{"compound": "amorphous indium hafnium zinc oxide (In:Hf:Zn = 3:1:2 in atomic ratio) with interstitial hydrogen", "system": "145-atom sample no. 6, Fermi level at the conduction band minimum, against ½H2", "method": "DFT-HSE06", "remark": "a learned potential made the glass; not checked against measurements; includes a lasting rearrangement of the glass", "formation energy at the most stable site (charge -1, as a hydroxyl beside two trapped electrons) [eV]": -0.83}
{"compound": "oxygen vacancy in amorphous In–Ga–Zn–O (In:Ga:Zn = 3:1:1)", "system": "168-atom sample no. 7, Fermi level at the conduction band minimum, against ½O2", "method": "HSE06 (relaxed in HSE06)", "remark": "a learned potential made the glass; not checked against measurements", "formation energy at the most stable site (charge +2) [eV]": 1.37}
{"compound": "interstitial H in amorphous In-Sn-O with an In/Sn atomic ratio of 5/1", "system": "155-atom sample no. 6, Fermi level at the conduction band minimum, against ½H2", "method": "DFT-HSE06", "remark": "a learned potential made the glass; not checked against measurements; includes a lasting rearrangement of the glass", "formation energy at the most stable site (charge -1, as a hydroxyl beside two trapped electrons) [eV]": 0.94}
{"compound": "interstitial H in amorphous In-Al-Zn oxide (In:Al:Zn = 3:1:2)", "system": "154-atom sample no. 5, Fermi level at the conduction band minimum, against ½H2", "method": "HSE06 (relaxed in HSE06)", "remark": "a learned potential made the glass; not checked against measurements", "formation energy at the most stable site (charge +1) [eV]": -0.95, "formation energy at the most stable site (charge -1, counting only the hydride at -1) [eV]": 0.81, "formation energy at the most stable site (charge -1, as a hydroxyl beside two trapped electrons) [eV]": 0.16}
{"compound": "amorphous indium tin zinc oxide (In:Sn:Zn = 4:1:1 in atomic ratio) with interstitial hydrogen", "system": "150-atom sample no. 3, Fermi level at the conduction band minimum, against ½H2", "method": "DFT-r2SCAN", "remark": "a learned potential made the glass; not checked against measurements; the trap may ionise in a larger cell; includes a lasting rearrangement of the glass", "formation energy at the most stable site (charge -1, as a hydroxyl beside two trapped electrons) [eV]": 0.63}
{"compound": "amorphous indium gallium zinc oxide (In:Ga:Zn = 1:3:2 in atomic ratio) with interstitial hydrogen", "system": "168-atom sample no. 7, Fermi level at the conduction band minimum, against ½H2", "method": "HISS", "remark": "a learned potential made the glass; not checked against measurements", "formation energy at the most stable site (charge +1) [eV]": -0.12}
{"compound": "amorphous indium gallium zinc oxide (In:Ga:Zn = 3:1:2 in atomic ratio) with interstitial hydrogen", "system": "168-atom sample no. 5, Fermi level at the conduction band minimum, against ½H2", "method": "HISS", "remark": "a learned potential made the glass; not checked against measurements", "formation energy at the most stable site (charge +1) [eV]": -0.83}
{"compound": "interstitial H in amorphous In-Mg oxide (In:Mg = 5:1)", "system": "145-atom sample no. 5, Fermi level at the conduction band minimum, against ½H2", "method": "DD-PBE0", "remark": "a learned potential made the glass; not checked against measurements", "formation energy at the most stable site (charge +1) [eV]": -1.14, "formation energy at the most stable site (charge -1, counting only the hydride at -1) [eV]": 0.77, "formation energy at the most stable site (charge -1, as a hydroxyl beside two trapped electrons) [eV]": 0.34}
{"compound": "interstitial H in amorphous In-Sn-O with an In/Sn atomic ratio of 9/1", "system": "153-atom sample no. 4, Fermi level at the conduction band minimum, against ½H2", "method": "DD-PBE0", "remark": "a learned potential made the glass; not checked against measurements; includes a lasting rearrangement of the glass", "formation energy at the most stable site (charge -1, as a hydroxyl beside two trapped electrons) [eV]": 0.59}
{"compound": "interstitial H in amorphous Sn-Zn oxide (Sn:Zn = 1:1)", "system": "155-atom sample no. 5, Fermi level at the conduction band minimum, against ½H2", "method": "DFT-HSE06", "remark": "a learned potential made the glass; not checked against measurements", "formation energy at the most stable site (charge +1) [eV]": -1.14, "formation energy at the most stable site (charge -1, counting only the hydride at -1) [eV]": 0.79}
{"compound": "oxygen vacancy in amorphous In–Ga–Zn–O (In:Ga:Zn = 4:1:1)", "system": "174-atom sample no. 6, Fermi level at the conduction band minimum, against ½O2", "method": "HSE06 (relaxed in HSE06)", "remark": "a learned potential made the glass; not checked against measurements", "formation energy at the most stable site (charge +2) [eV]": 1.56}
{"compound": "amorphous indium tin zinc oxide (In:Sn:Zn = 3:1:2 in atomic ratio) with interstitial hydrogen", "system": "145-atom sample no. 3, Fermi level at the conduction band minimum, against ½H2", "method": "DD-PBE0", "remark": "a learned potential made the glass; not checked against measurements", "formation energy at the most stable site (charge +1) [eV]": -1.04, "formation energy at the most stable site (charge -1, counting only the hydride at -1) [eV]": 0.89, "formation energy at the most stable site (charge -1, as a hydroxyl beside two trapped electrons) [eV]": -0.07}